When a short-circuited W(110)/Hf0.5Zr0.5O2(001)/W(110) capacitor with a polar Pca2_1 film (8 cation planes thick, ordered alloy, bcc W strained to fit the film, abrupt single-domain model, polarization counted from cubic fluorite, with 1/2 O removed and 1/2 F added for each outermost cation at its top interface, polarized toward the top interface) is calculated with LDA on r²SCAN+rVV10 geometries (remark: not checked against measurements; includes any change in the interface's reconstruction), the energy change from the stoichiometric interface (relative to O2 and F2 at 0 K, uncorrected) is 0.47 eV per O replaced.